Computed values

Crystal; Case; Method; Remark; Result
wurtzite GaN co-doped with Be (8.33% of cation sites) and Si (8.33% of cation sites); no applied stress, one quasirandom Ga40Be4Si4N48 supercell, lowest-energy route found for polarity inversion of 48 f.u., path unconstrained; r²SCAN+rVV10; -; "volume per cation site (at the transition state) 22.13 Å³; c/a ratio (at the transition state) 1.651; calculated band gap (at the transition state) 2.46 eV"
wurtzite-structure Zn0.67Mg0.33O with 2.08% cation-site occupancy by zirconium and 2.08% charge-compensating metal-site vacancies; no applied stress, one quasirandom Zn30Mg16ZrO48 supercell, lowest-energy route found for polarity inversion of 48 f.u., path unconstrained; r²SCAN+rVV10; -; "volume per cation site (at the transition state) 22.71 Å³; c/a ratio (at the transition state) 1.344; calculated band gap (at the transition state) 2.23 eV"
Be-Zr codoped zincblende GaN with 16.7% and 16.7% of the cations replaced, respectively; fully relaxed, single Ga32Be8Zr8N48 SQS; r²SCAN+rVV10; -; volume per cation site 22.65 Å³
AlN, layered hexagonal, buckling suppressed by constraint, cation-site dopants Mg (25%) and Sn (25%); fully relaxed, single Al24Mg12Sn12N48 SQS; r²SCAN+rVV10; -; "volume per cation site 22.74 Å³; c/a ratio 1.269"
Ba-substituted polar orthorhombic ZrO2 with Ba on 6.25% of cation sites and 3.12% of the O sites vacant to compensate it; -2% biaxial strain relative to the polar phase's (001) plane, lowest-energy orientation for this phase, one Zr30Ba2O62 SQS cell; r²SCAN+rVV10; -; "volume per cation site 34.43 Å³; mean in-plane stress (positive if tensile) -0.9 GPa"
wurtzite GaN with Lu on 33.3% of the cation sites; (0001) film at 0% biaxial strain, one quasi-random Ga32Lu16N48 cell, lowest unconstrained path found for polarization reversal in 48 formula units; r²SCAN+rVV10; -; "volume per cation site (at the transition state) 26.10 Å³; c/a ratio (at the transition state) 1.592; calculated band gap (at the transition state) 2.09 eV"
Sc-substituted polar orthorhombic HfO2 with Sc on 6.25% of cation sites and 1.56% of the O sites vacant to compensate it; biaxially strained (-3%) (111) film, single Hf30Sc2O63 SQS, coherent polarization reversal, O-crossing path through Pbcm (cation planes traversed); r²SCAN+rVV10; -; "volume per cation site (at the transition state) 31.48 Å³; calculated band gap (at the transition state) 3.55 eV"
Mg-Si codoped zincblende Al0.67Sc0.33N with 4.17% and 4.17% of the cations replaced, respectively; fully relaxed, single Al28Sc16Si2Mg2N48 SQS; r²SCAN+rVV10; -; volume per cation site 23.30 Å³
antipolar orthorhombic (Pbca) Hf0.5Zr0.5O2 with Sr on 3.12% of the cation sites and compensating vacancies on 1.56% of the O sites; clamped to the polar phase's (001) plane at +2% biaxial strain, in its own lowest orientation, one quasi-random Zr16Hf15SrO63 cell; r²SCAN+rVV10; -; "volume per cation site 34.19 Å³; mean in-plane stress (positive if tensile) 6.2 GPa"
Sr,Nb-codoped polar orthorhombic HfO2 (Pca2₁) with 3.12% Sr and 6.25% Nb on the cation sites; stress-free cell, one SQS of composition Hf29Nb2SrO64, uniform +P to -P reversal, polar ↔ spacer layers; r²SCAN+rVV10; another path to the same state is lower; "volume per cation site (at the transition state) 35.37 Å³; calculated band gap (at the transition state) 3.91 eV"
wurtzite AlN co-doped with In (4.17% of cation sites) and Lu (4.17% of cation sites); no applied stress, one quasirandom Al44In2Lu2N48 supercell, lowest-energy route found for polarity inversion of 48 f.u., path unconstrained; r²SCAN+rVV10; -; "volume per cation site (at the transition state) 21.92 Å³; c/a ratio (at the transition state) 1.601; calculated band gap (at the transition state) 3.72 eV"
w-Zn0.67Mg0.33O with Li at 4.17% of the metal sites and charge-balancing vacancies at 2.08% of the O sites; fully relaxed, one Zn30Mg16Li2O47 SQS, uniform switching through the layered hexagonal (P6_3/mmc) structure; r²SCAN+rVV10; -; "volume per cation site (at the transition state) 22.62 Å³; c/a ratio (at the transition state) 1.351; calculated band gap (at the transition state) 1.96 eV"
Ba,Ta-codoped polar orthorhombic HfO2 (Pca2₁) with 6.25% Ba and 12.5% Ta on the cation sites; stress-free cell, one SQS of composition Hf26Ta4Ba2O64, uniform +P to -P reversal, polar ↔ spacer layers; r²SCAN+rVV10; -; "volume per cation site (at the transition state) 36.04 Å³; calculated band gap (at the transition state) 3.80 eV"
Ti/C co-substituted wurtzite AlN (8.33% of cation sites Ti, 8.33% of anion sites C); fully relaxed, one Al44Ti4C4N44 SQS, uniform switching through the layered hexagonal (P6_3/mmc) structure; r²SCAN+rVV10; -; "volume per cation site (at the transition state) 20.07 Å³; c/a ratio (at the transition state) 1.304; calculated band gap (at the transition state) 1.95 eV"
Sc-substituted polar orthorhombic Hf0.5Zr0.5O2 with Sc on 12.5% of cation sites and 3.12% of the O sites vacant to compensate it; (111) epitaxial film, biaxial strain of 0%, alloy modelled by one Hf14Zr14Sc4O62 SQS, spatially uniform switching where the spacer layers turn polar and the polar layers turn into spacers; r²SCAN+rVV10; -; "volume per cation site (at the transition state) 33.45 Å³; calculated band gap (at the transition state) 4.27 eV"
layered hexagonal phase of ZnO with a beryllium cation fraction of 25%, constrained to stay flat; Zn36Be12O48 SQS supercell, one configuration, coherent with wurtzite (0001) at 0% biaxial strain; r²SCAN+rVV10; -; "volume per cation site 20.61 Å³; c/a ratio 1.616; mean in-plane stress (positive if tensile) -11.9 GPa"